Calculations on O1-NiO2 with r²SCAN+rVV10 yield a conduction-band effective mass of 0.81 m₀.